{"compound": "La1 Pt5", "space_group": "P6/mmm", "system": "+3% isotropic strain within the (0001) plane", "method": "DFT-PBEsol", "strain along the (0001) plane normal [%]": -2.052}
{"compound": "4H-ZnS", "space_group": "P63mc", "system": "+1.5% isotropic strain within the (0001) plane", "method": "DFT-r2SCAN", "strain along the (0001) plane normal [%]": -0.825}
{"compound": "ordered Sn0.25Si0.75C", "space_group": "P3m1", "system": "+2.25% isotropic strain within the (0001) plane", "method": "DFT-PBE", "strain along the (0001) plane normal [%]": -0.505}
{"compound": "Ir1 Se2", "space_group": "P-3m1", "system": "+1.2% isotropic strain within the (0001) plane", "method": "PBE+D3(BJ)", "strain along the (0001) plane normal [%]": -0.967}
{"compound": "Mg1 N2 Sn1", "space_group": "P3m1", "system": "-3% isotropic strain within the (0001) plane", "method": "DFT-PBE", "strain along the (0001) plane normal [%]": 1.867}
{"compound": "N8 Nb4 Ta3 Zr1", "space_group": "P3m1", "system": "-1% isotropic strain within the (0001) plane", "method": "DFT-r2SCAN", "strain along the (0001) plane normal [%]": 0.509}
{"compound": "Co5Cu3", "space_group": "P-6m2", "system": "+2.4% biaxial strain in the (0001) plane", "method": "DFT-PBE", "strain along the (0001) plane normal [%]": -1.511}
{"compound": "AuCu9Ga2", "space_group": "P3m1", "system": "-1.6% biaxial strain in the (0001) plane", "method": "DFT-PBE", "strain along the (0001) plane normal [%]": 1.567}
{"compound": "Ir3 O8 W1", "space_group": "R-3", "system": "+2.4% isotropic strain within the (0001) plane", "method": "DFT-PBEsol", "strain along the (0001) plane normal [%]": -3.734}
{"compound": "Al3 Ba3 Ge2 Si1", "space_group": "R32", "system": "+4.5% isotropic strain within the (0001) plane", "method": "DFT-PBE", "strain along the (0001) plane normal [%]": -2.733}
{"compound": "Al4 Co1 Ni2 Ru1", "space_group": "R-3m", "system": "+0.8% isotropic strain within the (0001) plane", "method": "DFT-PBE", "strain along the (0001) plane normal [%]": -0.418}
{"compound": "ordered Sn0.1Ge0.7Si0.2", "space_group": "R3m", "system": "+2.25% isotropic strain within the (0001) plane", "method": "DFT-PBE", "strain along the (0001) plane normal [%]": -0.835}
{"compound": "O3-NiO2", "system": "+1.2% isotropic strain within the (0001) plane", "method": "PBE+D3(BJ)", "strain along the (0001) plane normal [%]": -0.664}
{"compound": "ordered Cd0.5Zn0.5Se0.5Te0.5", "space_group": "R3m", "system": "+0.8% isotropic strain within the (0001) plane", "method": "DFT-PBE", "strain along the (0001) plane normal [%]": -0.537}
{"compound": "B1 Br1 N2 Sr2", "space_group": "R-3m", "system": "-2% isotropic strain within the (0001) plane", "method": "DFT-PBEsol", "strain along the (0001) plane normal [%]": 1.696}
{"compound": "hexagonal-diamond Ge", "space_group": "P63/mmc", "system": "+2.4% biaxial strain in the (0001) plane", "method": "DFT-PBEsol", "strain along the (0001) plane normal [%]": -0.712}
{"compound": "O3 Sn1 Zn1", "space_group": "R3c", "system": "+3% isotropic strain within the (0001) plane", "method": "DFT-PBE", "strain along the (0001) plane normal [%]": -2.609}
{"compound": "Nb3 Sn2 V3", "space_group": "R32", "system": "+0.8% isotropic strain within the (0001) plane", "method": "DFT (LDA)", "strain along the (0001) plane normal [%]": -0.955}
{"compound": "Ba2 Bi1 O6 Ta1", "space_group": "R-3", "system": "+2% isotropic strain within the (0001) plane", "method": "DFT-PBE", "strain along the (0001) plane normal [%]": -1.710}
{"compound": "ordered Si0.5Ge0.25Sn0.25", "space_group": "P3m1", "system": "+2% isotropic strain within the (0001) plane", "method": "DFT-PBE", "strain along the (0001) plane normal [%]": -0.595}
{"compound": "Al2 Ga1 P3", "space_group": "P3m1", "system": "-2.4% isotropic strain within the (0001) plane", "method": "DFT (LDA)", "strain along the (0001) plane normal [%]": 1.340}
{"compound": "As3 Cd4 Rb1", "space_group": "R-3m", "system": "-1% isotropic strain within the (0001) plane", "method": "DFT-PBE", "strain along the (0001) plane normal [%]": 0.714}
{"compound": "Ge2 Se3 Sn1", "space_group": "P-3m1", "system": "+0.5% isotropic strain within the (0001) plane", "method": "DFT-PBE", "strain along the (0001) plane normal [%]": -0.427}
{"compound": "ordered LiCa2Zn0.5Cd0.5", "space_group": "R-3m", "system": "-1.5% isotropic strain within the (0001) plane", "method": "DFT-PBEsol", "strain along the (0001) plane normal [%]": 0.983}